DFT results

Within DFT-PBE, YGaSc2B2N6 (C2, #5) (P = 2 GPa) is found to have a crystal density of 3.952 g/cm³, a mean nearest-neighbour (NN) spacing of 1.709 Å and an average of the 6 shortest interatomic distances from the B site of 2.228 Å.